Computed values

## arsenic dioxide, point defect P_O (site 1 of 3) in a sheet, substitution level 1/16
HSEsol results
remark: doubtful
electron affinity: 5.96 eV